Relaxed structures from a DFT study of these cases:
- bis(ethylcyclopentadienyl)ruthenium adsorbed on a full inhibitor layer of aniline (bound by aniline → C6H6N* + ½ H2; 4.0 per nm²) on Ru(0001), with a quarter layer of O in hcp hollows (2×2)
- the reaction Ru(EtCp)2 → C14H17Ru* + H* (by C-H scission, on the surface's metal atoms; Ru(EtCp)2 = bis(ethylcyclopentadienyl)ruthenium) at a full inhibitor layer of aniline (bound by aniline → C6H6N* + ½ H2; 4.0 per nm²) on Ru(0001), with a quarter layer of O in hcp hollows (2×2)
- the reaction Ru(EtCp)2 → C14H17Ru* + H* (by C-H scission, with the H going to the surface's O; Ru(EtCp)2 = bis(ethylcyclopentadienyl)ruthenium) at a full inhibitor layer of aniline (bound by aniline → C6H6N* + ½ H2; 4.0 per nm²) on Ru(0001), with a quarter layer of O in hcp hollows (2×2)
- the reaction [C6H6N]H* + Ru(EtCp)2 → [C6H6N]Ru(EtCp)* + EtCpH (Ru(EtCp)2 = bis(ethylcyclopentadienyl)ruthenium) at a full inhibitor layer of aniline (bound by aniline → C6H6N* + ½ H2; 4.0 per nm²) on Ru(0001), with a quarter layer of O in hcp hollows (2×2)
- bis(ethylcyclopentadienyl)ruthenium adsorbed on a full inhibitor layer of aniline (bound by aniline → C6H6N* + ½ H2; 4.0 per nm²), less one molecule per cell, on Ru(0001), with a quarter layer of O in hcp hollows (2×2)
- the reaction Ru(EtCp)2 → C14H17Ru* + H* (by C-H scission, on the surface's metal atoms; Ru(EtCp)2 = bis(ethylcyclopentadienyl)ruthenium) at a full inhibitor layer of aniline (bound by aniline → C6H6N* + ½ H2; 4.0 per nm²), less one molecule per cell, on Ru(0001), with a quarter layer of O in hcp hollows (2×2)
- the reaction Ru(EtCp)2 → C14H17Ru* + H* (by C-H scission, with the H going to the surface's O; Ru(EtCp)2 = bis(ethylcyclopentadienyl)ruthenium) at a full inhibitor layer of aniline (bound by aniline → C6H6N* + ½ H2; 4.0 per nm²), less one molecule per cell, on Ru(0001), with a quarter layer of O in hcp hollows (2×2)
- the reaction [C6H6N]H* + Ru(EtCp)2 → [C6H6N]Ru(EtCp)* + EtCpH (Ru(EtCp)2 = bis(ethylcyclopentadienyl)ruthenium) at a full inhibitor layer of aniline (bound by aniline → C6H6N* + ½ H2; 4.0 per nm²), less one molecule per cell, on Ru(0001), with a quarter layer of O in hcp hollows (2×2)

They can include metastable forms and reference structures, such as a clean host or a free molecule. Learned potentials proposed many of the starting structures, and made any amorphous part.

A slab (C56H60N7O7Ru113), relaxed in r2SCAN+rVV10 with the first 56 atoms held:
243
Lattice="14.2712 0 0 -7.1356 12.3592 0 0 0 32.5" pbc="T T F"
Ru 4.077 0.589 6
Ru 11.213 0.589 6
Ru -0.51 1.471 6
Ru 6.626 1.471 6
Ru 2.039 2.354 6
Ru 9.174 2.354 6
Ru 4.587 3.237 6
Ru 11.723 3.237 6
Ru 0 4.12 6
Ru 7.136 4.12 6
Ru 2.548 5.003 6
Ru 9.684 5.003 6
Ru -2.039 5.885 6
Ru 5.097 5.885 6
Ru 0.51 6.768 6
Ru 7.645 6.768 6
Ru -4.078 7.651 6
Ru 3.058 7.651 6
Ru -1.529 8.534 6
Ru 5.607 8.534 6
Ru 1.019 9.417 6
Ru 8.155 9.417 6
Ru -3.568 10.299 6
Ru 3.568 10.299 6
Ru -1.019 11.182 6
Ru 6.116 11.182 6
Ru -5.606 12.065 6
Ru 1.529 12.065 6
Ru 5.606 0.294 8.126
Ru 12.742 0.294 8.126
Ru 1.019 1.177 8.126
Ru 8.155 1.177 8.126
Ru 3.568 2.06 8.126
Ru 10.703 2.06 8.126
Ru -1.019 2.943 8.126
Ru 6.116 2.943 8.126
Ru 1.529 3.826 8.126
Ru 8.665 3.826 8.126
Ru 4.078 4.708 8.126
Ru 11.213 4.708 8.126
Ru -0.51 5.591 8.126
Ru 6.626 5.591 8.126
Ru 2.039 6.474 8.126
Ru 9.174 6.474 8.126
Ru -2.549 7.357 8.126
Ru 4.587 7.357 8.126
Ru 0 8.239 8.126
Ru 7.136 8.239 8.126
Ru -4.587 9.122 8.126
Ru 2.548 9.122 8.126
Ru -2.039 10.005 8.126
Ru 5.097 10.005 8.126
Ru 0.51 10.888 8.126
Ru 7.645 10.888 8.126
Ru -4.077 11.771 8.126
Ru 3.058 11.771 8.126
Ru 4.089 0.586 10.22
Ru 11.202 0.611 10.242
Ru -0.512 1.508 10.245
Ru 9.177 2.35 10.236
Ru 0.01 4.121 10.245
Ru 9.659 4.983 10.246
Ru -2.028 5.911 10.25
Ru 5.098 5.886 10.22
Ru -4.073 7.644 10.233
Ru 1.027 9.405 10.233
Ru 3.577 10.266 10.234
Ru 6.125 11.175 10.233
Ru 6.634 1.439 10.264
Ru 2.061 2.381 10.284
Ru 4.57 3.226 10.261
Ru 11.73 3.197 10.269
Ru 7.153 4.153 10.272
Ru 2.538 4.978 10.263
Ru 7.626 6.745 10.257
Ru 0.505 6.787 10.251
Ru 3.068 7.668 10.264
Ru -1.52 8.501 10.275
Ru 5.585 8.553 10.267
Ru 8.173 9.448 10.273
Ru -3.588 10.276 10.252
Ru -1.002 11.202 10.262
Ru -5.614 12.041 10.258
Ru 1.508 12.07 10.258
Ru 5.717 0.27 12.347
Ru 12.75 0.295 12.251
Ru 8.115 1.1 12.345
Ru 1.016 1.159 12.3
Ru 6.136 2.926 12.301
Ru 4.075 4.726 12.276
Ru 11.23 4.72 12.292
Ru -0.496 5.589 12.266
Ru 2.057 6.486 12.338
Ru 9.174 6.479 12.257
Ru 4.58 7.385 12.323
Ru 7.122 8.241 12.308
Ru -2.024 10.027 12.293
Ru -4.064 11.773 12.264
Ru 3.057 11.754 12.292
Ru 10.799 2.024 12.417
Ru 3.552 2.136 12.413
Ru -1.098 2.873 12.406
Ru 8.629 3.926 12.382
Ru -2.442 7.335 12.421
Ru -0.058 8.164 12.389
Ru 2.606 9.117 12.395
Ru -4.621 9.215 12.394
Ru 5.049 9.974 12.425
Ru 7.753 10.872 12.445
Ru 0.476 10.977 12.358
Ru 1.644 3.797 12.463
Ru 6.71 5.58 12.46
O 4.128 0.533 13.537
O 9.143 2.313 13.497
O -0.015 4.165 13.544
O -4.102 7.616 13.525
O 0.977 9.433 13.53
O 5.031 5.909 13.594
O 6.128 11.25 13.566
N 3.523 10.396 13.695
H 10.427 4.546 13.968
H -2.808 9.774 14.032
H 0.327 1.712 14.062
N 12.015 2.325 14.14
H 5.549 3.323 14.109
N 7.796 4.871 14.133
N -1.207 7.596 14.132
H 6.526 8.696 14.104
N -5.45 10.151 14.141
N 2.687 3.014 14.155
H 12.299 1.462 14.598
H 3.3 3.671 14.633
H 8.381 5.571 14.586
H -0.982 6.708 14.578
N 2.033 6.791 14.627
H -4.859 10.85 14.587
H 1.142 7.278 14.703
H 2.741 7.524 14.651
C 1.07 1.312 14.797
C 6.389 3.002 14.782
C 11.238 4.545 14.76
C 7.322 8.371 14.829
C -2.022 9.775 14.833
C 2.215 2.069 15.072
C 11.845 3.324 15.096
C 7.424 3.904 15.067
C -1.338 8.586 15.11
C 8.399 9.225 15.095
C 3.416 10.386 15.079
H 2.207 12.164 15.161
H 5.424 1.176 15.315
H 4.617 8.63 15.309
H -3.6 6.506 15.419
H 6.885 12.106 15.444
H 6.176 6.688 15.472
C 6.202 1.876 15.583
H -2.676 11.679 15.55
C 0.641 0.317 15.679
C -3.116 5.576 15.698
C 2.225 5.921 15.743
C 6.996 7.35 15.722
C 2.674 11.375 15.744
H 0.199 5.181 15.792
C 4.022 9.37 15.833
C -2.101 10.79 15.782
H 4.305 6.384 15.88
C 8.184 3.717 16.229
C 2.923 1.804 16.25
C 1.165 5.196 16.284
C 3.485 5.847 16.334
C -5.162 9.06 16.294
C 12.32 3.148 16.4
C -0.737 8.436 16.366
H 3.805 2.389 16.477
H 8.984 4.411 16.458
H -4.323 9.712 16.506
H -0.207 7.518 16.604
C 7 1.667 16.696
H 12.794 2.211 16.666
C 1.362 0.052 16.832
C 7.721 7.176 16.891
C 7.972 2.609 17.031
C -2.63 5.391 16.986
C -1.498 10.632 17.022
C 2.501 0.808 17.115
C 2.53 11.318 17.123
C 8.77 8.049 17.177
C 3.872 9.325 17.209
H 6.868 0.776 17.296
C -2.079 4.16 17.34
C -0.817 9.45 17.308
C 1.363 4.464 17.447
C 3.674 5.107 17.493
H -6.12 11.652 17.521
H 7.465 6.378 17.579
H 1.95 12.087 17.622
H -2.71 6.19 17.714
H 4.345 8.526 17.77
H -1.582 11.41 17.771
H 12.011 0.374 17.881
H 8.596 2.465 17.907
H 0.536 3.898 17.856
H 4.66 5.064 17.942
C 3.121 10.298 17.863
H 3.062 0.622 18.026
C 2.605 4.432 18.07
H 9.332 7.939 18.099
H -0.34 9.316 18.272
H 6.71 9.67 18.337
H -1.74 3.983 18.355
H 0.098 1.535 18.543
C 12.31 0.711 18.863
H 3.014 10.272 18.941
H 2.744 3.855 18.977
C -0.718 1.32 19.217
C 6.806 9.896 19.388
H -5.41 10.779 19.544
C 7.939 10.489 20.027
H 10.528 0.195 20.116
C 11.524 0.607 20.05
H 4.854 9.204 20.238
H 0.211 4.183 20.263
Ru 6.213 11.794 20.286
C 5.824 9.65 20.394
C -0.721 1.588 20.624
H 1.324 2.04 20.957
C 12.286 1.144 21.133
C 0.169 3.834 21.297
C 0.349 2.315 21.371
C 7.665 10.617 21.427
C 6.35 10.093 21.646
H -0.798 4.13 21.709
H 0.95 4.351 21.857
H -5.069 11.946 22.027
H 11.965 1.214 22.162
H 0.351 1.996 22.416
C -5.654 11.129 22.462
H 5.842 10.037 22.596
H -4.934 10.337 22.703
H -7.102 12.339 23.518
C -6.333 11.598 23.742
H 7.458 10.767 24.262
H -5.611 12.043 24.428

A slab (C56H60N7O7Ru113), relaxed in r2SCAN+rVV10 with the first 56 atoms held:
243
Lattice="14.2712 0 0 -7.1356 12.3592 0 0 0 32.5" pbc="T T F"
Ru 4.077 0.589 6
Ru 11.213 0.589 6
Ru -0.51 1.471 6
Ru 6.626 1.471 6
Ru 2.039 2.354 6
Ru 9.174 2.354 6
Ru 4.587 3.237 6
Ru 11.723 3.237 6
Ru 0 4.12 6
Ru 7.136 4.12 6
Ru 2.548 5.003 6
Ru 9.684 5.003 6
Ru -2.039 5.885 6
Ru 5.097 5.885 6
Ru 0.51 6.768 6
Ru 7.645 6.768 6
Ru -4.078 7.651 6
Ru 3.058 7.651 6
Ru -1.529 8.534 6
Ru 5.607 8.534 6
Ru 1.019 9.417 6
Ru 8.155 9.417 6
Ru -3.568 10.299 6
Ru 3.568 10.299 6
Ru -1.019 11.182 6
Ru 6.116 11.182 6
Ru -5.606 12.065 6
Ru 1.529 12.065 6
Ru 5.606 0.294 8.126
Ru 12.742 0.294 8.126
Ru 1.019 1.177 8.126
Ru 8.155 1.177 8.126
Ru 3.568 2.06 8.126
Ru 10.703 2.06 8.126
Ru -1.019 2.943 8.126
Ru 6.116 2.943 8.126
Ru 1.529 3.826 8.126
Ru 8.665 3.826 8.126
Ru 4.078 4.708 8.126
Ru 11.213 4.708 8.126
Ru -0.51 5.591 8.126
Ru 6.626 5.591 8.126
Ru 2.039 6.474 8.126
Ru 9.174 6.474 8.126
Ru -2.549 7.357 8.126
Ru 4.587 7.357 8.126
Ru 0 8.239 8.126
Ru 7.136 8.239 8.126
Ru -4.587 9.122 8.126
Ru 2.548 9.122 8.126
Ru -2.039 10.005 8.126
Ru 5.097 10.005 8.126
Ru 0.51 10.888 8.126
Ru 7.645 10.888 8.126
Ru -4.077 11.771 8.126
Ru 3.058 11.771 8.126
Ru 4.09 0.586 10.219
Ru 11.203 0.612 10.241
Ru -0.511 1.508 10.246
Ru 9.178 2.351 10.237
Ru 0.008 4.12 10.244
Ru 9.66 4.984 10.246
Ru 5.099 5.887 10.22
Ru -4.073 7.644 10.233
Ru 1.028 9.404 10.234
Ru 3.578 10.266 10.234
Ru 6.126 11.176 10.233
Ru 6.635 1.439 10.263
Ru 2.06 2.381 10.283
Ru 4.571 3.226 10.259
Ru 11.731 3.196 10.271
Ru 7.154 4.154 10.272
Ru 2.537 4.978 10.261
Ru -2.029 5.911 10.25
Ru 7.626 6.746 10.257
Ru 0.505 6.787 10.251
Ru 3.069 7.669 10.264
Ru -1.52 8.501 10.275
Ru 5.584 8.554 10.268
Ru 8.173 9.448 10.273
Ru -3.588 10.277 10.252
Ru -1.001 11.202 10.262
Ru -5.614 12.041 10.258
Ru 1.508 12.07 10.256
Ru 5.718 0.271 12.345
Ru 12.754 0.295 12.253
Ru 8.116 1.099 12.344
Ru 1.019 1.159 12.3
Ru 6.139 2.926 12.299
Ru 4.077 4.727 12.272
Ru 11.232 4.718 12.293
Ru -0.497 5.589 12.266
Ru 2.058 6.485 12.337
Ru 9.175 6.479 12.258
Ru 4.579 7.387 12.324
Ru 7.122 8.243 12.309
Ru -2.023 10.027 12.293
Ru -4.063 11.774 12.265
Ru 3.058 11.755 12.289
Ru 10.801 2.021 12.418
Ru 3.554 2.139 12.406
Ru -1.095 2.87 12.41
Ru 8.632 3.927 12.381
Ru -2.442 7.336 12.422
Ru -0.057 8.164 12.391
Ru 2.608 9.118 12.398
Ru -4.62 9.215 12.395
Ru 5.054 9.979 12.427
Ru 7.753 10.875 12.448
Ru 0.477 10.978 12.358
Ru 1.64 3.798 12.456
Ru 6.71 5.58 12.46
O 4.128 0.537 13.534
O 9.145 2.312 13.495
O -0.015 4.166 13.545
O -4.103 7.616 13.526
O 0.977 9.433 13.53
O 5.03 5.908 13.592
O 6.133 11.259 13.576
N 3.524 10.401 13.692
H 10.433 4.523 13.97
H -2.808 9.775 14.033
H 0.346 1.683 14.113
N 2.69 3.039 14.137
H 5.559 3.297 14.109
N 7.795 4.87 14.133
N -1.209 7.596 14.135
H 6.508 8.716 14.102
N -5.452 10.15 14.139
N 12.015 2.31 14.15
H 12.299 1.443 14.602
H 3.303 3.706 14.602
H 8.377 5.573 14.586
H -0.99 6.706 14.58
N 2.003 6.771 14.628
H -4.857 10.845 14.588
H 1.096 7.226 14.697
H 2.684 7.529 14.664
C 1.109 1.319 14.841
C 6.408 2.983 14.776
C 11.241 4.527 14.765
C 7.305 8.38 14.821
C -2.025 9.775 14.837
C 2.25 2.094 15.069
C 11.842 3.303 15.109
C 7.429 3.9 15.067
C -1.342 8.585 15.114
C 8.391 9.224 15.09
C 3.418 10.401 15.077
H 2.367 12.276 15.161
H 5.478 1.135 15.296
H 4.475 8.555 15.3
H -3.594 6.495 15.406
H 6.154 6.697 15.452
H 6.986 12.084 15.538
C 6.241 1.849 15.569
H -2.68 11.678 15.553
C 0.742 0.312 15.738
C -3.111 5.566 15.693
C 2.212 5.903 15.744
C 6.977 7.353 15.705
C 2.764 11.448 15.743
H 0.193 5.148 15.809
C 3.932 9.334 15.826
C -2.107 10.788 15.786
H 4.29 6.382 15.864
C 3.015 1.845 16.212
C 8.186 3.722 16.232
C 1.163 5.17 16.294
C 3.477 5.839 16.324
C -5.167 9.044 16.283
H 3.895 2.446 16.399
C 12.306 3.131 16.42
C -0.744 8.435 16.372
H 8.975 4.427 16.465
H -4.321 9.688 16.498
H -0.213 7.517 16.61
C 7.038 1.648 16.686
H 12.764 2.187 16.7
C 1.524 0.057 16.856
C 7.709 7.161 16.867
C 7.988 2.608 17.03
C -2.618 5.394 16.979
C -1.508 10.63 17.028
C 2.66 0.834 17.085
C 2.614 11.4 17.122
C 8.762 8.028 17.16
C 3.764 9.289 17.199
H 6.923 0.749 17.277
C -2.077 4.161 17.343
C -0.828 9.447 17.316
C 1.376 4.438 17.454
C 3.681 5.103 17.483
H 7.458 6.35 17.54
H -5.883 11.631 17.553
H 2.104 12.215 17.624
H -2.682 6.202 17.698
H 4.164 8.454 17.763
H 6.716 10.144 17.832
H -1.591 11.408 17.778
H 8.607 2.473 17.91
H 0.56 3.861 17.871
H 4.671 5.07 17.927
C 3.102 10.324 17.857
H 3.282 0.647 17.954
C 2.623 4.416 18.066
H 9.324 7.91 18.078
H -0.354 9.313 18.281
H -1.725 4.009 18.356
H 12.051 0.286 18.548
H 13.782 0.537 18.548
C 6.427 10.104 18.873
H 2.989 10.296 18.934
H 2.775 3.837 18.968
H -4.104 10.852 18.981
C 12.941 0.261 19.191
H 6.61 7.924 19.336
H 1.858 1.092 19.704
C 6.354 8.918 19.666
C 5.993 11.213 19.669
H 12.727 2.29 19.92
H 4.361 0.938 19.999
C -4.44 10.702 19.998
C 12.789 1.276 20.315
H -4.222 8.486 20.262
H 3.748 2.471 20.63
Ru 7.771 10.294 20.577
C 2.294 0.844 20.677
C -4.497 9.444 20.675
C 3.723 1.387 20.763
H 11.881 1.095 20.895
C -4.878 11.726 20.904
H -0.633 1.227 20.999
C 5.883 9.284 20.963
C 5.665 10.697 20.966
H 1.671 1.334 21.43
H 4.165 1.155 21.734
H 5.724 8.615 21.795
H 5.312 11.276 21.805
C -4.972 9.678 22.001
C -5.203 11.08 22.141
H -5.127 8.928 22.761
H -5.56 11.581 23.029

A slab (C56H60N7O7Ru113), relaxed in r2SCAN+rVV10 with the first 56 atoms held:
243
Lattice="14.2712 0 0 -7.1356 12.3592 0 0 0 32.5" pbc="T T F"
Ru 4.077 0.589 6
Ru 11.213 0.589 6
Ru -0.51 1.471 6
Ru 6.626 1.471 6
Ru 2.039 2.354 6
Ru 9.174 2.354 6
Ru 4.587 3.237 6
Ru 11.723 3.237 6
Ru 0 4.12 6
Ru 7.136 4.12 6
Ru 2.548 5.003 6
Ru 9.684 5.003 6
Ru -2.039 5.885 6
Ru 5.097 5.885 6
Ru 0.51 6.768 6
Ru 7.645 6.768 6
Ru -4.078 7.651 6
Ru 3.058 7.651 6
Ru -1.529 8.534 6
Ru 5.607 8.534 6
Ru 1.019 9.417 6
Ru 8.155 9.417 6
Ru -3.568 10.299 6
Ru 3.568 10.299 6
Ru -1.019 11.182 6
Ru 6.116 11.182 6
Ru -5.606 12.065 6
Ru 1.529 12.065 6
Ru 5.606 0.294 8.126
Ru 12.742 0.294 8.126
Ru 1.019 1.177 8.126
Ru 8.155 1.177 8.126
Ru 3.568 2.06 8.126
Ru 10.703 2.06 8.126
Ru -1.019 2.943 8.126
Ru 6.116 2.943 8.126
Ru 1.529 3.826 8.126
Ru 8.665 3.826 8.126
Ru 4.078 4.708 8.126
Ru 11.213 4.708 8.126
Ru -0.51 5.591 8.126
Ru 6.626 5.591 8.126
Ru 2.039 6.474 8.126
Ru 9.174 6.474 8.126
Ru -2.549 7.357 8.126
Ru 4.587 7.357 8.126
Ru 0 8.239 8.126
Ru 7.136 8.239 8.126
Ru -4.587 9.122 8.126
Ru 2.548 9.122 8.126
Ru -2.039 10.005 8.126
Ru 5.097 10.005 8.126
Ru 0.51 10.888 8.126
Ru 7.645 10.888 8.126
Ru -4.077 11.771 8.126
Ru 3.058 11.771 8.126
Ru 4.082 0.588 10.213
Ru -0.523 1.505 10.247
Ru 9.188 2.34 10.243
Ru 0.013 4.123 10.234
Ru 9.662 4.987 10.235
Ru -2.031 5.908 10.244
Ru 5.098 5.892 10.217
Ru 0.507 6.791 10.242
Ru 7.626 6.753 10.243
Ru -4.069 7.648 10.226
Ru 1.03 9.417 10.236
Ru -3.583 10.278 10.242
Ru 3.575 10.284 10.223
Ru 6.12 11.189 10.229
Ru -5.613 12.041 10.249
Ru 11.18 0.582 10.274
Ru 6.638 1.443 10.266
Ru 2.056 2.378 10.281
Ru 4.567 3.22 10.256
Ru 11.726 3.193 10.271
Ru 7.149 4.157 10.253
Ru 2.537 4.976 10.253
Ru 3.059 7.679 10.267
Ru -1.52 8.499 10.266
Ru 5.587 8.565 10.268
Ru 8.174 9.451 10.267
Ru -0.992 11.209 10.261
Ru 1.554 12.053 10.283
Ru 9.177 6.487 12.241
Ru 5.689 0.284 12.35
Ru 12.732 0.296 12.27
Ru 1.004 1.15 12.293
Ru 8.138 1.136 12.34
Ru 6.124 2.945 12.285
Ru 8.625 3.942 12.348
Ru 4.069 4.723 12.263
Ru 11.224 4.726 12.282
Ru -0.494 5.592 12.253
Ru 2.061 6.468 12.319
Ru 4.581 7.388 12.307
Ru 7.135 8.24 12.302
Ru -2.016 10.022 12.285
Ru -4.064 11.769 12.251
Ru 10.803 2.038 12.438
Ru 3.543 2.124 12.414
Ru -1.09 2.889 12.392
Ru 6.719 5.591 12.423
Ru -2.439 7.336 12.41
Ru -0.061 8.159 12.379
Ru 2.618 9.123 12.408
Ru -4.614 9.219 12.382
Ru 5.04 9.976 12.424
Ru 7.762 10.866 12.431
Ru 0.495 10.952 12.356
Ru 1.645 3.793 12.454
Ru 3.039 11.763 12.849
O 4.083 0.521 13.544
O 9.155 2.401 13.481
O -0.003 4.179 13.54
O -4.094 7.622 13.509
O 0.963 9.403 13.521
O 6.15 11.261 13.545
H -0.13 12.315 13.511
O 5.047 5.918 13.561
N 3.647 10.078 13.863
H 0.316 1.669 14.024
H 5.453 3.568 14.011
H 10.403 4.513 13.974
H -2.782 9.807 14.026
N 12.071 2.399 14.133
N 7.805 4.875 14.087
N -1.22 7.583 14.13
H 6.594 8.523 14.107
N -5.452 10.132 14.139
N 2.668 2.997 14.158
H 12.388 1.554 14.6
H 3.275 3.66 14.637
H 8.411 5.542 14.563
N 2 6.649 14.581
H -1.029 6.687 14.576
H 2.571 7.494 14.619
H -4.876 10.843 14.586
C 6.239 3.134 14.681
C 11.222 4.584 14.745
H 1.038 6.969 14.662
H 8.716 0.67 14.805
C 1.045 1.296 14.792
C 7.439 8.243 14.803
C -2.007 9.775 14.839
C 2.366 12.279 14.881
C 7.363 3.911 14.99
C 2.163 2.083 15.089
C 11.932 3.42 15.071
C -1.354 8.568 15.113
C 8.445 9.178 15.085
H 5.033 1.453 15.196
C 3.764 9.701 15.215
H 1.885 11.356 15.202
H 5.846 10.15 15.319
H -3.722 6.521 15.381
H 6.845 12.112 15.438
C 5.89 2.046 15.476
H 6.364 6.527 15.475
H 1.672 9.287 15.514
H -2.608 11.698 15.557
H 11.535 0.069 15.671
C 0.585 0.336 15.696
C -3.155 5.639 15.653
C 2.335 5.847 15.715
H 4.383 6.444 15.677
C 7.168 7.214 15.703
C -2.073 10.785 15.795
C 10.521 0.406 15.927
H 10.532 1.497 15.892
C 5.007 9.738 15.854
H 0.35 5.063 15.971
C 2.656 9.258 15.961
C 8.115 3.595 16.124
C 3.635 5.875 16.21
C 2.8 1.887 16.321
C -1.739 3.332 16.335
H 9.013 4.162 16.345
C -5.13 9.071 16.298
C 1.347 5.137 16.391
C -0.781 8.391 16.38
H -4.35 9.789 16.524
C 6.651 1.729 16.583
H -1.178 2.44 16.6
H 3.647 2.507 16.579
H -0.27 7.46 16.61
C 1.242 0.134 16.9
C 7.763 2.505 16.9
C -2.546 5.546 16.896
C 7.897 7.085 16.877
C -1.507 10.594 17.048
C 5.165 9.243 17.14
C 2.35 0.924 17.208
H 6.387 0.876 17.192
C -1.849 4.386 17.228
C 8.87 8.036 17.179
C 2.826 8.767 17.246
C -0.866 9.391 17.336
C 3.937 5.234 17.404
C 3.161 12.305 17.356
C 1.654 4.516 17.594
H 7.684 6.274 17.563
H -2.627 6.363 17.603
H 6.151 9.26 17.59
H -6.245 11.737 17.593
H 0.955 12.066 17.563
H 8.395 2.218 17.733
H 4.951 5.278 17.787
H 1.96 8.401 17.788
C 4.082 8.728 17.835
H -1.588 11.36 17.81
C 1.934 11.962 18.004
H 0.884 3.961 18.117
C 2.943 4.574 18.115
H 9.429 7.968 18.106
H 5.265 12.066 18.056
H 2.865 0.795 18.155
H -1.378 4.316 18.2
H -0.423 9.234 18.313
C 4.21 11.949 18.261
H 10.005 3.869 18.609
H 4.207 8.324 18.832
H 3.173 4.084 19.054
H 7.392 3.603 19.179
C 2.225 11.346 19.259
Ru 10.125 1.006 19.376
C 3.644 11.333 19.419
H 6.815 1.163 19.529
C 10.091 3.209 19.461
H 12.309 2.906 19.654
C 11.311 2.715 20.016
H 1.501 10.943 19.953
H 5.555 2.258 20.136
C 7.557 3.098 20.134
C 9 2.71 20.245
C 6.588 1.929 20.273
H 4.191 10.915 20.251
H 7.342 3.842 20.912
C 10.985 1.907 21.145
H 6.664 1.465 21.258
C 9.564 1.893 21.278
H 11.688 1.387 21.779
H 9.009 1.374 22.045
